crystal, space group, functional, theoretical bandgap energy [eV]
SrCaMgTeO6, "Cm, monoclinic", GGA-PBEsol, 2.9